Within revPBE, beta-Ge3N4 in P63/m is found to have a calculated band gap of 2.29 eV. calcium hydride fluoride in F-43m, cubic was studied in HSE06@PBE, where its calculated band gap equals 6.26 eV. Within rev-vdW-DF2, BaRuN2 in R3m is found to have a volume per atom of 17.1 Å3/atom. Within r2SCAN, CoMnNiO4 in Imma, orthorhombic is found to have a magnetic moment of 0.29 μ_B/atom.